According to LAK, ordered Ge$_{0.5}$Sn$_{0.5}$Ta$_2$C$_2$ (P3m1) (remark: doubtful: it includes the strain energy of another functional's geometry) has a formation energy of 0.1 eV per atom.
At the PBE level, 33R-SiC (R3m) shows a formation energy of -0.3 eV per atom. Experiment gives SiC (β, cubic, F-43m) a formation enthalpy of -65.3 kJ/mol (298 K).
At the rev-vdW-DF2 level, MoPtSe$_4$ (P-6m2) shows a formation energy of -0.3 eV per atom.
According to optB88-vdW, ordered Sn$_{0.25}$Ge$_{0.125}$Si$_{0.625}$ (P3m1) (remark: doubtful: it includes the strain energy of another functional's geometry) has a formation energy of 0.2 eV per atom.
At the vdW-DF-cx level, NiPt$_3$Ge$_2$Si$_2$ (Pm) shows a formation energy of -0.5 eV per atom.
According to PBEsol, In$_2$AlGaN$_3$As (Cm) has a formation energy of -0.2 eV per atom.
At the MACE-MPA-0 (machine-learned potential) level, CsTi$_2$P$_2$ (I4/mmm) shows a formation energy of -0.8 eV per atom.
At the PET-MAD-S 1.6 (machine-learned potential) level, GaAl$_2$N$_3$ (Cm) (39% unlike-species pairs, Cm ordering) shows a formation energy of -1.3 eV per atom.
At the PET-OMat-S (machine-learned potential) level, niobium(V) chloride (Cmcm) (remark: doubtful: it includes the strain energy of another functional's geometry) shows a formation energy of -1.0 eV per atom. When NbCl5 (C2/m) is measured, the formation enthalpy is -1.36 eV/atom (298 K).
At the PBE level, Pd3PtNiSi5 (P4mm) shows a formation energy of -0.2 eV per atom.
According to PET-MAD-S 1.6 (machine-learned potential), LiBaP (P-6m2) has a formation energy of -1.1 eV per atom.
At the BLYP level, HfVTi$_2$O$_8$ (P422) (remark: doubtful: it includes the strain energy of another functional's geometry) shows a formation energy of -3.0 eV per atom.